Simulation summary

Crystal & Space group & Theory & Energy of formation [eV/atom] & lab value \\
\hline
Sr3(BO3)2 & R-3c, rhombohedral & r2SCAN meta-GGA & -3.1 & - \\
OsRhIr2Al4 & P4/mmm, tetragonal & DFT (PBE) & -0.9 & - \\
HfO(SO4) & Cmcm, orthorhombic & r2SCAN+D4 & -2.5 & - \\
Mg3Pt2AuH3 & Pmmm & r2SCAN meta-GGA & -0.5 & - \\
NaLiSb2Te4 & R-3m, rhombohedral & r2SCAN meta-GGA & -0.5 & - \\
LaInGeO & P4/nmm, tetragonal & r2SCAN meta-GGA & -1.8 & - \\
Zn2BeTe3 & Imm2, orthorhombic & HSE06 hybrid DFT & -0.6 & - \\
K2TiCl6 & I4/m, tetragonal & r2SCAN+rVV10 & -2.2 & K2TiCl6 (Fm-3m): formation enthalpy -1747 kJ/mol \\
Rb2TaNbO6 & R3m, rhombohedral & r2SCAN meta-GGA & -2.8 & - \\
Li3Sn & P3m1 & r2SCAN meta-GGA & -0.4 & - \\
Pt2ZnGe3 & P-4m2, tetragonal & r2SCAN meta-GGA & -0.4 & - \\
NiThF6 & R-3, rhombohedral & r2SCAN+U & -3.5 & - \\
Ga3IrTeS2 & Cm & r2SCAN+rVV10 & -0.6 & - \\
Ag2ZrCl6 & P-31m, trigonal & r2SCAN meta-GGA & -1.5 & - \\
ThPd & Pnma, orthorhombic & r2SCAN meta-GGA & -0.8 & - \\
Ti5AlSb2 & I4/mcm, tetragonal & r2SCAN meta-GGA & -0.6 & - \\